First-principles data

reaction Ru(CH2CHCH2)2(cod)* → Ru(CH2CHCH2)(CH2CCH2)(cod)* + H* on Ru(0001) precovered with 7.5 O per nm², 1.59 nm² cell, cod: 1,5-cyclooctadiene by optB88-vdW//rev-vdW-DF2 (remark: the same calculation in rev-vdW-DF2 missed its lab check on clean surfaces' barriers; any barrier to entering the layer is left out) => transition-state energy relative to the gas-phase reactant -0.54 eV
the reaction Rh(CH2CHCH2)(CO)2* → Rh(CH2CHCH)(CO)2* + H* on Rh(111) precovered with 7.9 O per nm², 1.01 nm² cell by rev-vdW-DF2 (remark: this method missed its lab check on clean surfaces' barriers; the barrier may be too high, as the path starts above the reactants' lowest state; the layer rearranges into a higher form than its reference, and a lower one may exist; the search may have missed a lower arrangement of the layer) => transition-state energy relative to the gas-phase reactant -0.45 eV, transition-state energy relative to that on the clean surface, both referenced to the gas phase 2.13 eV
surface reaction Mo((CH₃)₃CN)2Cl₂(a) → Mo(CH₃C(CH₂)(CH₃)N)((CH₃)₃CN)Cl₂(a) + H(a) on Mo(110) with a preadsorbed Si density of 11.4 nm⁻², A = 1.75 nm² by rev-vdW-DF2 (remark: this method missed its lab check on clean surfaces' barriers; the surface itself rearranges) => transition-state energy relative to the gas-phase reactant -0.76 eV